DFT results

AlSc<sub>7</sub> (P-6m2) by DFT (r2SCAN) → shear modulus 28 GPa, Young's modulus 72 GPa